First-principles data

Compound; Case; Theory; Remark; Quadrupole coupling C_Q of ¹⁷O [MHz]; Field-gradient asymmetry η
low-density a-InGaZnO4 model with ρ = 5.24 g·cm⁻³; "O atom (bonded to 2 In and 2 Zn; to 2 In and 1 Zn without the defect; 2.48 Å from the defect) at an O vacancy holding one H (charge -1; as H on metal; the missing O was bonded to 1 In, 1 Ga and 1 Zn; nearest metals In at 1.5 Å, Ga at 1.7 Å, Zn at 1.9 Å, Zn at 3.4 Å and Zn at 3.4 Å)"; r²SCAN; "such values missed their lab check; a learned potential made the glass; metals trap two of the electrons, and in HSE06 such forms are almost never as stable as charge +1"; 3.31; 0.29